DFT results

ordered Cd$_{0.125}$Zn$_{0.875}$Se(331) (F$\bar{4}$3m, #216) by r2SCAN meta-GGA → surface energy 0.54 J/m2
MgLaBaSbO$_{6}$(001) (Pc, #7) by r2SCAN meta-GGA (remark: may be polar) → surface energy 1.43 J/m2